Relaxed structures from a DFT study of a free-standing 0.69 nm thick (111) film of AuAl2 (Fm-3m); 6 atomic layers, both faces Al-terminated and cut 0.87 Å above the next Au layer

They can include metastable forms, forms that only their symmetry keeps from distorting, and reference structures, such as a clean host or a free molecule. Many lattices were held, and may come from another functional.

A film (4 Al and 2 Au atoms), relaxed in PBEsol:
6
Lattice="4.2457 0 0 2.1228 3.6769 0 0 0 20.2" pbc="T T F"
Al 0 0 7.624
Au 4.246 2.451 8.337
Al 2.123 1.226 9.251
Al 4.246 2.451 10.949
Au 2.123 1.226 11.863
Al 0 0 12.576

A film (4 Al and 2 Au atoms), relaxed in r2SCAN:
6
Lattice="4.2457 0 0 2.1228 3.6769 0 0 0 20.2" pbc="T T F"
Al 0 0 7.675
Au 4.246 2.451 8.361
Al 2.123 1.226 9.214
Al 4.246 2.451 10.986
Au 2.123 1.226 11.839
Al 0 0 12.525
